Crystal; Space group; Case; Method; Remark; E_surf [J m⁻²]
reidite (ZrSiO4); I41/a; (001) surface, 10.6 Å film; LDA; doubtful: it includes the strain energy of another functional's geometry; 1.40